Computed values

Crystal & Case & Functional & Remark & Infrared intensity I$_{⊥}$ (per cell, field perpendicular to the surface plane) [km/mol] \\
\hline
α-cristobalite SiO2(101) with 4.9 single silanols per nm² & band of the O-H stretch of weakly hydrogen-bonded OH bonded to Al and Si (one mode per cell) at the reacting site before the step Al-O-H* + Hf(NMe2)4 → Al-O-Hf(NMe2)3* + HNMe2 (earlier: AlMe3 monomer binds at O-H and loses Me as CH4, then H2O replaces the grafted group's Me with OH, releasing CH4 (twice)), 1.6 nm² cell & GGA-PBEsol & not checked against measurements & 0.0 \\